Simulation summary

Formula & System & Method & Remark & Segregation energy at the most stable site, relative to a substitutional site in bulk NiAl (negative = favorable segregation) [eV] \\
\hline
zinc atom replacing nickel at the Σ3 [1-10](112) symmetric tilt grain boundary in NiAl of CsCl type & 0.80 nm² per solute atom & DFT (PBEsol) & not checked against measurements & -0.33 \\